Calculations on the band of the O-H stretch of hydrogen-bonded OH bonded to Si (one mode per cell) at the reacting site after the step O-MoCl3(OH)* + H2O → O-MoCl2(OH)2* + HCl (earlier: MoCl5 binds at O-H and loses Cl as HCl, then H2O replaces the grafted group's Cl with OH, releasing HCl) on (101) surface of α-cristobalite SiO₂ with 4.9 Q³ silanols/nm² (supercell cross-section 1.6 nm²) with r²SCAN+rVV10 (remark: such values missed their lab check in r2SCAN+rVV10; the product may have lower forms; rough for a hydrogen-bonded group) yield an anharmonic vibrational frequency in the Morse approximation of 3343 cm^-1.